Crystal, System, Method, Remark, ΔE_mix vs. isostructural 2D InSiTe3 and 2D InSiS3 [meV atom⁻¹]
In2Si2Te5S, 2D form, HSEsol, doubtful: it includes the strain energy of another functional's geometry, 13.11